Simulation summary

## (110)-oriented cubic TaC surface, 11.0 Å film
PBEsol results
work function: 4.18 eV
expt.: TaC (Fm-3m): work function = 3.93 eV (298 K)

## (111)-oriented face-centered cubic Ru surface, 10.9 Å film
r2SCAN results
work function: 4.96 eV
expt.: Ru (P63/mmc): work function = 4.8 eV (approximate)

## (100)-oriented rutile VO2 surface (No. 136), 4.6 Å film
PBEsol results
remark: doubtful
work function: 5.40 eV
expt.: VO2 (P21/c): work function = 4.81 eV

## (110)-oriented Mg1 Pb1 surface (No. 123), 15.7 Å film
LDA results
work function: 4.06 eV

## (110)-oriented Ag1 Co1 Cu2 surface (No. 123), 7.6 Å film
PBE results
work function: 4.37 eV

## Al2 Ge1 I2 Pb1 (No. 156), 2D sheet, 2 layers
PBE+D3 results
remark: doubtful
work function: 3.84 eV

## CuBiOTe (P4/nmm), (100) surface, 4.1 Å film
PBE results
work function: 3.81 eV

## Bi, film with its surfaces parallel to the (11-20) planes, about 9 Å thick, with In for the outermost Bi
PBEsol results
work function: 4.08 eV

## (111)-oriented antifluorite Ir2P surface, 9.7 Å film
LDA results
work function: 5.29 eV

## (001)-oriented rock-salt TiN surface (No. 225), 18.9 Å film
PBE results
work function: 2.91 eV
expt.: TiN (Fm-3m): work function = 3.75 eV

## Se1 Te7 Ti2 Zr2, 2D sheet
PBEsol results
work function: 4.96 eV

## TaSi2 (I4/mmm), (101) surface, 9.1 Å film
PBEsol results
work function: 4.89 eV
expt.: TaSi2 (P6222): work function = 4.71 eV (298 K)

## (100)-oriented Nb1 W1 surface (No. 65), 8.0 Å film
PBEsol results
work function: 3.99 eV

## (001)-oriented epsilon-Ti2N surface (No. 136), 6.0 Å film
r2SCAN results
work function: 3.10 eV

## (001)-oriented orthorhombic RhGe surface, 13.0 Å film
PBE results
work function: 4.48 eV

## (11-20)-oriented Co1 Fe1 surface (No. 187), 4.9 Å film
PBE results
remark: doubtful
work function: 4.49 eV

## Mo1 S1 Se1 (No. 156), 2D sheet, 4 layers
PBE+D3(BJ) results
remark: doubtful
work function: 5.85 eV

## (010)-oriented C54 TiGe2 surface, 8.7 Å film
PBE+rVV10L results
work function: 4.47 eV

## (100)-oriented Co1 Ni2 Si6 surface (No. 71), 7.6 Å film
PBEsol results
work function: 4.97 eV

## Mn1 Sb1, film with its surfaces parallel to the (10-10) planes, about 10 Å thick, with As for the outermost Sb
PBEsol results
work function: 4.66 eV

## (100)-oriented Ru1 Se1 Te1 surface (No. 31), 3.9 Å film
LDA results
work function: 4.88 eV

## ZrTaIr2Si2 (Pmn21), (100) surface, 5.8 Å film
LDA results
work function: 4.47 eV

## (010)-oriented Cu1 Na1 O2 surface (No. 12), 5.5 Å film
WC results
work function: 5.38 eV

## (11-20)-oriented Ge1 Sn1 surface (No. 194), 9.7 Å film
PBEsol results
work function: 4.39 eV